{"formula": "ordered AlP0.25As0.5Sb0.25", "sg": "R3m", "case": "(11-20) slab, film thickness 10.2 Å", "xc": "HSEsol", "calculated band gap [eV]": 1.0}
{"formula": "TiW7", "sg": "Cmmm", "xc": "r2SCAN+D3(BJ)-ATM", "density of states within about 0.4 eV of the Fermi level [states/eV per atom]": 0.543}
{"formula": "YSc2N3", "sg": "Cmcm", "case": "(001) surface, 7.0 Å film", "xc": "DFT (r2SCAN)", "mean distance to the nearest neighbour [Å]": 2.210, "distance between the film's outermost nuclei [Å]": 4.790, "shortest distance between two atoms [Å]": 2.134}
{"formula": "ZnCuS2", "sg": "P3m1", "xc": "DFT (r2SCAN)", "remark": "doubtful: it includes the strain energy of another functional's geometry", "energy of formation [eV/atom]": -0.6}
{"formula": "AgAu", "sg": "R-3m", "case": "(10-10) slab, film thickness 6.8 Å", "xc": "revPBE", "density of states within about 0.2 eV of the Fermi level [states/eV per atom]": 0.326}
{"formula": "BiSbNi2", "sg": "P-6m2", "xc": "DFT-PBE", "remark": "doubtful: it includes the strain energy of another functional's geometry", "energy of mixing from BiNi and SbNi in the P63/mmc structure [meV/atom]": 9.508}
{"formula": "B2NAs", "sg": "P-4m2", "case": "S(As), 1 of 8 replaced", "xc": "DFT-PBE", "substitution energy [eV]": -0.1}
{"formula": "Ru2B3", "sg": "P63/mmc", "case": "neutral H interstitial, 40-atom cell, Ru-rich", "xc": "PET-MAD-S 1.6 (machine-learned potential)", "defect formation energy [eV]": 1.3}
{"formula": "Rh2YSi2", "sg": "I4/mmm", "xc": "DFT (r2SCAN)", "volume [Å³/atom]": 16}
{"formula": "BiSb", "sg": "R3m", "case": "(11-20) surface, 9.0 Å film", "xc": "LAK", "electron affinity [eV]": 4.2}
{"formula": "Nb5TaN6", "sg": "P-62m", "xc": "MACE-MPA-0 (machine-learned potential)", "remark": "without LO-TO splitting", "top optical phonon [cm-1]": 597}
{"formula": "Heusler SnMnNi2", "case": "In(Sn), x_In = 25%", "xc": "DFT (r2SCAN)", "density of states within about 0.4 eV of the Fermi level [states/eV per atom]": 0.585, "spin polarisation near the Fermi level [%]": -33.45, "net spin moment of the cell [μB]": 17.91, "largest spin moment on one atom [μB]": 3.890}
{"formula": "Ga6ZnAgHf4", "sg": "C2/m", "xc": "DFT-PBEsol", "volume [Å³/atom]": 17}
{"formula": "rutile SnO2", "sg": "P42/mnm", "case": "(100) slab, film thickness 14.5 Å", "xc": "DFT-PBEsol", "calculated smallest direct gap [eV]": 1.132, "measured": "SnO2 (P42/mnm): band gap = 3.6 eV (n-type)"}
{"formula": "Se", "sg": "C2", "case": "Sb(Se) (site 2 of 2), 1-in-24 doping, with +2% equibiaxial strain parallel to (11-20)", "xc": "DFT (r2SCAN)", "remark": "doubtful: it includes the strain energy of another functional's geometry", "substitution energy [eV]": -0.2}
{"formula": "TaScGe4", "sg": "F222", "xc": "DFT-PBEsol", "lowest optical phonon at the zone centre (negative if imaginary) [cm⁻¹]": 89.41}